Calculated properties

Formula, Symmetry, System, Theory, Result
Sr2Au2Bi, "Cmmm, #65", -, DFT-HSE06, electronic density of states near the Fermi level (within about 0.2 eV) 0.238 states/eV per atom
MgHf3Pt2, "P4/mmm, #123", -, MS-PBEl, electronic density of states near the Fermi level (within about 0.2 eV) 0.749 states/eV per atom
TiRhCoZn, "F-43m, #216", -, revTPSS, electronic density of states near the Fermi level (within about 0.2 eV) 0.181 states/eV per atom; average band velocity magnitude at EF 3.754 10⁵ m/s
TiRuAl5, "P4/mmm, #123", "-3% biaxial strain in the (001) plane, other dimensions held", LAK, electronic density of states near the Fermi level (within about 0.2 eV) 0.332 states/eV per atom
Sr2Zn4GeSi3, "P-4m2, #115", -1% biaxial strain in the (001) plane, DFT-PBEsol, electronic density of states near the Fermi level (within about 0.2 eV) 0.181 states/eV per atom; energy relative to the unstrained structure 1.852 meV/atom; average in-plane stress (tensile positive) -1.579 GPa
IrPtCuAl6, "P4mm, #99", -, DFT-r2SCAN, electronic density of states near the Fermi level (within about 0.2 eV) 0.393 states/eV per atom
Mo4Co3Ir, "Pmm2, #25", at 6 GPa, SCAN+rVV10, electronic density of states near the Fermi level (within about 0.2 eV) 0.856 states/eV per atom
CoPt6Sn, "P4/mmm, #123", -, DFT-PBEsol, electronic density of states near the Fermi level (within about 0.2 eV) 1.127 states/eV per atom; spin polarization near the Fermi level -36.06 %; Hill shear modulus 75.68 GPa; aggregate Young's modulus Y (VRH) 205.8 GPa; elastic tensor component C11 331.0 GPa; elastic tensor component C12 206.8 GPa
Li3Tl, "Fm-3m, #225", -, DFT (LDA), electronic density of states near the Fermi level (within about 0.2 eV) 0.367 states/eV per atom; average band velocity magnitude at EF 8.853 10⁵ m/s
D019 V3Sn, -, -, DFT (LDA), electronic density of states near the Fermi level (within about 0.2 eV) 1.330 states/eV per atom
Pt2Te3, "R-3m, #166", -, HSE06+D3(BJ), electronic density of states near the Fermi level (within about 0.2 eV) 0.197 states/eV per atom
Zr4AsSe5, "C2/m, #12", -2.4% biaxial strain in the (001) plane, DFT (LDA), electronic density of states near the Fermi level (within about 0.2 eV) 0.388 states/eV per atom
Sn2Si4GeC, "Pm, #6", +1.12% shear strain between [001] and [010], DFT-PBEsol, electronic density of states near the Fermi level (within about 0.2 eV) 0.132 states/eV per atom; energy relative to the unstrained structure 0.367 meV/atom; τ 0.523 GPa
Nb2VNi, Ama2, -, DFT-HSE06, electronic density of states near the Fermi level (within about 0.2 eV) 0.700 states/eV per atom
Cd2WNbN4, "P-6m2, #187", at 10 GPa, WC, electronic density of states near the Fermi level (within about 0.2 eV) 0.346 states/eV per atom
WSnS4, "Cm, #8", -, r2SCAN+D3(BJ), electronic density of states near the Fermi level (within about 0.2 eV) 0.254 states/eV per atom